We ran r2SCAN on Ti5Nb4P [Cmcm] (species: N2) and found that its exothermicity of the N2 uptake reaction is 8.75 eV per molecule and its first-step N2 uptake by mass is 2.2 %.
We ran r2SCAN on cubic LaPtSb [F-43m] and found that its exothermicity of the N2 uptake reaction is 0.63 eV per molecule and its first-step N2 uptake by mass is 3.1 %.
When tetragonal GdMgAu5 [I-4m2] is calculated with r2SCAN, the exothermicity of the N2 uptake reaction is 2.56 eV per molecule and the first-step N2 uptake by mass is 0.4 %.
We ran r2SCAN on GdRhSb [Pnma] and found that its exothermicity of the N2 uptake reaction is 2.78 eV per molecule and its first-step N2 uptake by mass is 3.7 %.
When LaPdSb [P63/mmc] is calculated with r2SCAN, the exothermicity of the N2 uptake reaction is 0.39 eV per molecule and the first-step N2 uptake by mass is 1.2 %.
We ran r2SCAN+rVV10 on NdZnSb2 [P4/nmm] and found that its exothermicity of the N2 uptake reaction is 0.89 eV per molecule.